hexagonal Sc5Si3 (10-10)/hexagonal NiAs (10-10) interface
functional: r²SCAN+rVV10
interface separation energy: 2.76 J/m²
smallest cross-interface atomic separation: 2.37 Å
work function difference (film minus the substrate): -1.85 eV

cubic ZrO2 (110)/tetragonal CdZnTe2 (112) [zincblende (110)] interface
functional: r²SCAN+rVV10
interface separation energy: 0.74 J/m²
smallest cross-interface atomic separation: 1.88 Å
interface dipole Δ: -1.82 eV

Mo (110) in contact with Ti-terminated Ti3AlC2 (0001)
functional: r²SCAN+rVV10
work of interfacial separation per unit area: 4.87 J/m²
W_adh (upper limit 2 × metal surface energy): 4.87 J/m²
contact angle: 64 °
film–substrate separation: 2.46 Å

In (101) in contact with ZnF2 (110)
functional: r²SCAN+rVV10
remark: this method failed a lab check: a work of adhesion's change between two substrates
work of interfacial separation per unit area: 0.51 J/m²
W_adh (upper limit 2 × metal surface energy): 0.51 J/m²
contact angle: 91 °

orthorhombic Sb2S3 (101)/rhombohedral KLaS2 (10-11) interface
functional: r²SCAN+rVV10
interface separation energy: 0.49 J/m²
smallest cross-interface atomic separation: 2.44 Å
interface dipole Δ: 1.79 eV

cubic ScAs (100)/cubic ZnSe (110) interface
functional: r²SCAN+rVV10
remark: this method failed a lab check: work of separation
interface separation energy: 0.78 J/m²

Pmc21 AlGaN2(100) [wurtzite (11-20)] on P21/m HfSe3(001)
functional: r²SCAN+rVV10
interface separation energy: 0.39 J/m²
smallest cross-interface atomic separation: 2.95 Å
interface dipole Δ: 0.68 eV

cubic Ca (100)/orthorhombic Sr3Sn2O7 (100) interface
functional: r²SCAN+rVV10
remark: this method failed a lab check: work of separation
interface separation energy: 1.40 J/m²